Computed values

| Formula | Symmetry | System | Functional | Remark | Result | experiment |
|---|---|---|---|---|---|---|
| NbAlF3 | Pm-3m, #221 | same cell size and shape as NbInF3 | vdW-DF-cx | - | density of states N(E) averaged over approximately EF ± 0.2 eV 1.321 states/eV per atom | - |
| chalcopyrite LiInTe2 | I-42d, #122 | - | DFT (PBEsol) | - | total (electronic + ionic) dielectric constant 10.0 | static permittivity = 7.9 (tetragonal) |
| MnCoSb3 | Cmmm | - | optPBE-vdW | - | density of states N(E) averaged over approximately EF ± 0.2 eV 0.652 states/eV per atom; spin polarization around the Fermi energy -34.64 %; largest single-site spin moment (m_max) 3.341 μB | - |
| Ti3Ga4 | Immm, #71 | +2% [100] uniaxial strain | r2SCAN meta-GGA | - | computed bandgap 0.00 eV | - |
| CO2 | P42/mnm, #136 | - | PBEsol+D3 | - | electron effective mass 1.67 m_e | - |
| CaAuGe2 | Cmcm, #63 | same cell size and shape as SrAuGe2 | DFT (PBEsol) | - | density of states N(E) averaged over approximately EF ± 0.2 eV 0.377 states/eV per atom | - |
| Hf2TiCrN4 | Pmm2, #25 | (100) plane strained biaxially by +0.8% | SevenNet-l3i5 (machine-learned potential) | - | V/N 10.7 A^3/atom | - |
| GaAl2P3 | P3m1, #156 | - | HSE06 hybrid DFT | - | heat of formation -0.66 eV atom⁻¹ | - |
| Zr4InGa | C2/m | - | SevenNet-0 (machine-learned potential) | doubtful: it relaxed to a cell whose proportions differ from the given one's by over 8% | V/N 21.8 A^3/atom | - |
| AgF2 | Cmce, #64 | - | r2SCAN+D3(BJ) | - | distance from Ag to its farthest first-shell neighbor 2.082 Å | - |
| MgPb2ZnTe4 | R3m, #160 | - | DFT-LDA | doubtful: it includes the strain energy of another functional's geometry | heat of formation -0.28 eV atom⁻¹ | - |
| Na4Li4HfTiO8 | P-1, #2 | - | SCAN | doubtful | electron effective mass 2.19 m_e | - |